| Crystal | System | Theory | Remark | d_min(N–Ga) [angstrom] | Longest N-Ga bond distance [angstrom] | r(N_surf–W_ads) [angstrom] |
|---|---|---|---|---|---|---|
| bare, unpassivated (10-10) GaN | surface N atom (bonded to 3 Ga, and to W of the adsorbate; 0.2 Å above the adsorbate-free surface's top heavy atom) beside the adsorbed product of the step WF6 → WF5* + F*, coverage 1.01 per nm² | r2SCAN+rVV10 | the product may have lower forms | 2.05 | 2.11 | 1.91 |